At the Tersoff (force field) level, ordered Si0.375Ge0.625 (No. 25) (-0.75% (100) biaxial strain) shows a lowest ω_opt(Γ) (< 0 if imaginary) of 116.0 cm-1.

At the PET-MAD-S 1.6 (machine-learned potential) level, PbZnSSe (No. 156) shows a lowest ω_opt(Γ) (< 0 if imaginary) of 25.55 cm-1.

At the GFN1-xTB (tight binding) level, ordered Ge0.75Si0.25 (No. 164) (-0.8% strain applied along the [0001] axis) shows a lowest ω_opt(Γ) (< 0 if imaginary) of 47.07 cm-1.

At the PET-MAD-S 1.6 (machine-learned potential) level, Nb2Ta2CN3 (No. 65) shows a lowest ω_opt(Γ) (< 0 if imaginary) of 79.78 cm-1.

According to PET-OMat-S (machine-learned potential), LuPd2 (I4/mmm) has a lowest ω_opt(Γ) (< 0 if imaginary) of 102.5 cm-1.

At the SevenNet-0 (machine-learned potential) level, PtPd4RuSi3 (No. 6) shows a lowest ω_opt(Γ) (< 0 if imaginary) of 36.24 cm-1.

At the GFN1-xTB (tight binding) level, ordered Sn0.25Si0.75 (No. 160) shows a lowest ω_opt(Γ) (< 0 if imaginary) of 57.35 cm-1.

At the PET-OMat-S (machine-learned potential) level, CaScBiTe2Se2 (No. 10) shows a lowest ω_opt(Γ) (< 0 if imaginary) of 47.40 cm-1.

At the RPBE level, Cs2TlLaCl6 (Fm-3m) shows a lowest ω_opt(Γ) (< 0 if imaginary) of -52.11 cm-1.

At the GGA-PBE level, Ga4PAs3 (R3m) shows a lowest ω_opt(Γ) (< 0 if imaginary) of 52.03 cm-1.

According to r²SCAN, pyrite-type palladium diantimonide has a lowest ω_opt(Γ) (< 0 if imaginary) of 67.01 cm-1.

At the GGA-PBE level, SiGe (Imm2) shows a lowest ω_opt(Γ) (< 0 if imaginary) of 58.81 cm-1.